| Compound | System | Theory | Remark | Impurity segregation energy measured from its most stable position in bulk NiAl (negative if trapped) [eV] |
|---|---|---|---|---|
| O interstitial at the asymmetric Σ75 (3 -4 0)/(2 -11 10) GB (θ = 52.2°) in CsCl-structured NiAl | site ranked 100 of 141 from the most stable by a learned potential, 0.81 solute atoms per nm² | RPBE | not checked against measurements; may depend on the cell's size | -0.20 |